Calculated properties

[r2SCAN+rVV10] H-terminated Si(111) with one H per top-layer Si atom, etch step H2O2(g) → H2O (near the surface, with no covalent bond to it) + O (on a further Si and a further H), with the surface's Si-H parted (the first reaction of H2O2 near the Si-H end group's bond of (*Si)3SiH), surface area of 1.15 nm² per cell: O-O interatomic distance at the saddle point, a bond the reaction breaks = 1.84 Å, lower bound on the barrier's imaginary frequency along the reaction coordinate at the transition state = 1159 cm^-1